DFT results

crystal	space group	case	functional	density of states within about 0.4 eV of the Fermi energy [states/eV per atom]
ZrMo2	I41/amd	point defect Ti_Zr, -0.8% (001) epitaxial strain, dopant fraction 1/8	PBEsol	0.634
PdZn3	P-6m2	point defect Vac_Pd×, 36-site supercell	LDA	0.357